DFT results

Compound  System  Theory  Remark  Result
monoclinic hafnium oxide  (F_O–Ba_Hf) defect complex, charge 0, spin 1/2, on the O site with 3 Hf at a mean 2.08 Å, about C1 symmetry, nucleus: Hf with 8 O at 2.04 to 2.88 Å, 2.16 Å from the atom with the most spin  hybrid DFT (HSE06)  this charge is never the stable one  Voronoi spin population of the atom -0.007 electrons; p-orbital spin population in the atom's PAW sphere -0.001 electrons; atomic d spin population ρ_d (PAW sphere) -0.006 electrons
4H-silicon carbide  (Ti_Si–Si_C) defect complex, 4H polytype, charge -1, spin 1/2, on the quasi-cubic site of C and the quasi-cubic site of Si, about Cs symmetry, nucleus: Si with 4 C at 1.83 to 1.90 Å, 3.23 Å from the atom with the most spin, mean of 2 alike  hybrid DFT (HSE06)  -  Voronoi spin population of the atom 0.007 electrons; s-orbital spin population in the atom's PAW sphere 0.003 electrons; p-orbital spin population in the atom's PAW sphere 0.003 electrons; atomic d spin population ρ_d (PAW sphere) 0.001 electrons